DFT results

TaNb2MoGe8 [Pm], Ga substituting for Ge (site 1 of 8), 1 in 16 / vdW-DF2 / substitution energy: 0.3 eV
V3Cu2 [I4/mmm], zinc incorporated on the copper sublattice, substituted fraction x = 1/10 / DFT-PBEsol / substitution energy: -0.1 eV
Hf5S8 [R-3m], Cl substituting for S (3-fold site), 1 in 16 / MS-PBEl (remark: doubtful: it includes the strain energy of another functional's geometry) / substitution energy: 0.3 eV
Re3MoO12 [Pmmm], niobium incorporated on the rhenium sublattice (site 1 of 2), substituted fraction x = 1/6 / PET-MAD-S 1.6 (machine-learned potential) / substitution energy: -3.1 eV
CaPtF6 [R-3], magnesium incorporated on the calcium sublattice, substituted fraction x = 1/4 / DFT (r2SCAN) / substitution energy: 1.7 eV
ZnNi2Se4 [I41/amd], indium incorporated on the zinc sublattice, substituted fraction x = 1/4 / DFT (r2SCAN) / substitution energy: 0.3 eV
CsClF2 [C2/m], S substituting for Cl, 1 in 8 / DFT (r2SCAN) / substitution energy: 0.8 eV
CuHg2GaS4 [I-4], indium incorporated on the mercury sublattice (site 1 of 2), substituted fraction x = 1/8 / DFT (LDA) (remark: doubtful: it includes the strain energy of another functional's geometry) / substitution energy: -0.1 eV